DFT results

Ca2ZnGe (Amm2) / DFT-r2SCAN / ΔEf -0.53 eV/atom
LiRhB (P63/mmc) / DFT-r2SCAN / theoretical density 4.97 g/cm3 / atomisation energy per atom 4.59 eV/atom / density of states at the Fermi energy 0.26 per eV per atom
Be2TcN3 (P6_3/mmc) / DFT-r2SCAN / atomic volume 8.2 Å³ per atom
Hf3AlN (Cmcm) / DFT-r2SCAN / ΔEf -1.07 eV/atom